Calculated properties

1. Ca5S6Sr (space group C2/m, No. 12), substitutional Sb on the S site (site 1 of 2), 1 out of 18: hybrid DFT (HSE06) substitutional energy 4.42 eV